Calculated properties

Formula  Symmetry  Case  Functional  Remark  Result
InCu2ScO4  C2/m, #12  point defect Ti_Sc, 1 out of 4  r2SCAN meta-GGA  -  a-axis length 11.61 Å; length of lattice vector b 3.243 Å; c 11.29 Å; mean dopant–neighbour distance over the 6 closest atoms 2.072 Å; per-atom volume change ΔV/V0 -0.810 %
L21 InAu2Th  -  -  WC  doubtful  DOS near EF (about ±0.2 eV) 0.449 states/eV per atom; Fermi-surface average of vF 8.337 10⁵ m/s
Hf4CN(0 1 0) surface  Cmmm, #65  d_slab = 11.3 Å  r2SCAN meta-GGA  -  average distance from each atom to its closest neighbor 2.221 Å; film thickness t from the outermost nuclear positions 10.40 Å; minimum distance between any two atoms 2.176 Å
AlIn6P6Sb  R3m, #160  neutral point defect Al_P (site 5 of 6), simulation box of 42 atoms  B1WC  doubtful: the moment doesn't fit the electron count, so bands are partly filled on this k-mesh  computed ε(lowest unoccupied) − ε(highest occupied) 0.000 eV; total magnetization of the cell 1 μ_B; highest spin moment of any atom 0.128 μ_B
CaV3O8  C2/m  (110) surface, 9.3 Å film  vdW-DF2  -  valence band maximum below the vacuum level 5.66 eV
Cr2Ti2C3N  R-3m, #166  neutral point defect Vac_Ti, simulation box of 32 atoms  r2SCAN meta-GGA  -  DOS near EF (about ±0.4 eV) 0.367 states/eV per atom; near-EF spin polarization 39.44 %; total magnetization of the cell 12.16 μ_B; highest spin moment of any atom 1.855 μ_B
ordered KAlSe1.5S0.5  P1, #1  -  r2SCAN meta-GGA  -  harmonic mean of the directional hole effective masses 1.458 m_e; median ħω of optical transitions 7.060 eV; excess enthalpy over a mechanical mixture of C2/c KAlS2 and C2/c KAlSe2 1.465 meV atom⁻¹
PdPtCo2  P4/nmm, #129  -  DFT (PBEsol)  without LO-TO splitting  maximum zone-center phonon frequency (no LO-TO splitting) 279 1/cm